First-principles data

Within HSE06, In₂Ca₂Te₃ (R3̄m, No. 166) is found to have a calculated smallest direct band-gap energy Eg,dir of 1.28 eV.